First-principles data

Ta3WS6Se2 (Imm2, No. 44), Te incorporated on the Se sublattice (Te_Se), 1 out of 4 by r2SCAN+D3(BJ)-ATM+SOC => density of states within about 0.4 eV of the Fermi energy 0.453 states/eV per atom